According to r2SCAN+DMFT at 600 K with a fixed double counting, AgCuO2 (space group C2/m) (double counting: fixed, bands: r2scan, kelvin: 600) has a magnetic ions' share of the states at the poorer edge of the gap by DMFT, taken as 0 if there is no gap or a wide band sets it of 0.00 %.
At the r2SCAN+DMFT at 600 K with a fixed double counting level, AgCu2Ni2Pd3 (space group P-4m2, tetragonal) (double counting: fixed, bands: r2scan, kelvin: 600) shows a magnetic ions' share of the states at the poorer edge of the gap by DMFT, taken as 0 if there is no gap or a wide band sets it of 0.00 %.